crystal & symmetry & system & functional & result & observed \\
\hline
rubidium niobium sulfide (RbNbS$_{2}$) & R3m & - & r²SCAN+rVV10 & mean electron mass 0.51 m_e & - \\
Na$_{2}$Sb(AsF$_{6}$)F$_{6}$ & P312 & temperature: 300 & PET-MAD, anharmonic (SCPH), static frequency at 300 K, on a structure that the potential relaxed and DFT didn't & static frequency of the lowest optical mode at Γ at 300 K by SCPH in a learned potential 45 cm⁻¹ & - \\
tetragonal PbTiO$_{3}$ & - & - & DFT (r2SCAN) & electronic permittivity 6.37 & electronic permittivity = 7 (300 K) \\
sodium magnesium chloride (NaMgCl$_{3}$) & Pnma & element: Na & a learned potential, harmonic, on a structure that the potential relaxed and DFT didn't & lowest optical phonon at Γ (negative if imaginary) by a learned potential 55 cm⁻¹; highest phonon at Γ without the LO shift by a learned potential 314 cm⁻¹; lowest phonon among the waves that double the cell (negative if imaginary) by a learned potential 42 cm⁻¹; most imaginary phonon (negative, or 0 if there is none) by a learned potential 0 cm⁻¹; top of the phonon spectrum by a learned potential 369 cm⁻¹; mean phonon frequency by a learned potential 173 cm⁻¹ & - \\
RhAsS & Pca2$_{1}$ & - & hybrid DFT (HSE06) & theoretical least direct gap 2.31 eV & - \\
ZnCN$_{2}$ & I$\bar{4}$2d & - & r²SCAN, static, by perturbation theory & powder-averaged static d 0.22 pm/V; largest static d for like polarisations 0.30 pm/V & - \\
gold scandium oxide (AuScO$_{2}$) & R$\bar{3}$m & - & hybrid DFT (HSE06) & energy of formation -2.3 eV/atom & - \\
zinc sulfide (Zn$_{3}$S$_{4}$) & C2/c & - & DFT (r2SCAN) & theoretical least direct gap 2.21 eV & - \\